Formula & Symmetry & System & Method & Result \\
\hline
FeNiTi2O6 & R3 & +1% biaxial strain in the (0001) plane & SevenNet-0 (machine-learned potential) & strain energy 1.636 meV/atom; average of the two in-plane principal stresses (tension taken as positive) 2.484 GPa \\
HgPBr & Cm & +1.5% biaxial strain parallel to (001) & PBE+D3(BJ) & DOS within ~0.2 eV of EF 0.095 states/eV per atom; strain energy 3.371 meV/atom; average of the two in-plane principal stresses (tension taken as positive) 1.304 GPa \\